DFT results

## Y4PdIn3 (P4/mmm)
DFT-r2SCAN results
interband ε_2 at 0.5 eV: 37
interband ε_2 at 0.75 eV: 41
interband ε_2 at 1 eV: 34
interband ε_2 at 1.25 eV: 25
interband ε_2 at 1.5 eV: 21
interband ε_2 at 2 eV: 18

## TiTeS (P3m1)
r2SCAN+rVV10 results
interband ε_2 at 0.5 eV: 3.7
interband ε_2 at 0.75 eV: 28
interband ε_2 at 1 eV: 29
interband ε_2 at 1.25 eV: 28
interband ε_2 at 1.5 eV: 11
interband ε_2 at 2 eV: 8.9

## VCoIr2 (P4/mmm)
DFT-r2SCAN results
interband ε_2 at 3 eV: 28
interband ε_2 at 5 eV: 8.4

## Pd2AuZn6 (P-62m)
DFT-r2SCAN results
interband ε_2 at 3 eV: 12
interband ε_2 at 5 eV: 5.1

## ScTiRuIr (F-43m)
DFT-r2SCAN results
interband ε_2 at 3 eV: 20
interband ε_2 at 5 eV: 17

## Sr2Pd3Sn4 (Fmmm)
DFT-r2SCAN results
interband ε_2 at 0.5 eV: 52
interband ε_2 at 0.75 eV: 38
interband ε_2 at 1 eV: 30
interband ε_2 at 1.25 eV: 25
interband ε_2 at 1.5 eV: 26
interband ε_2 at 2 eV: 22

## Zr2TiNi2 (Immm)
DFT-r2SCAN results
interband ε_2 at 3 eV: 16
interband ε_2 at 5 eV: 7.9

## YSc2 (R-3m)
DFT-r2SCAN results
interband ε_2 at 3 eV: 9.9
interband ε_2 at 5 eV: 4.3

## BaRhZn2In (P4/mmm)
DFT-r2SCAN results
interband ε_2 at 3 eV: 12
interband ε_2 at 5 eV: 6.5

## ScZr4N5 (I4/m)
DFT-r2SCAN results
interband ε_2 at 3 eV: 0.72
interband ε_2 at 5 eV: 5.4

## Mg4PtAg2 (R-3m)
DFT-r2SCAN results
interband ε_2 at 3 eV: 6.5
interband ε_2 at 5 eV: 3.5

## ErPd2Si2 (I4/mmm)
DFT-r2SCAN results
interband ε_2 at 0.5 eV: 34
interband ε_2 at 0.75 eV: 34
interband ε_2 at 1 eV: 31
interband ε_2 at 1.25 eV: 21
interband ε_2 at 1.5 eV: 15
interband ε_2 at 2 eV: 11

## Y2Pt8B (Amm2)
DFT-r2SCAN results
interband ε_2 at 0.5 eV: 82
interband ε_2 at 0.75 eV: 51
interband ε_2 at 1 eV: 44
interband ε_2 at 1.25 eV: 37
interband ε_2 at 1.5 eV: 38
interband ε_2 at 2 eV: 25

## Ta6AlGe (Pm-3)
DFT-r2SCAN results
interband ε_2 at 0.5 eV: 77
interband ε_2 at 0.75 eV: 52
interband ε_2 at 1 eV: 23
interband ε_2 at 1.25 eV: 23
interband ε_2 at 1.5 eV: 30
interband ε_2 at 2 eV: 26

## CaNiAl (Pnma)
DFT-r2SCAN results
interband ε_2 at 3 eV: 8.1
interband ε_2 at 5 eV: 3.4

## Ni8Ge2Sb (C2/m)
DFT-r2SCAN results
interband ε_2 at 3 eV: 9.5
interband ε_2 at 5 eV: 9.5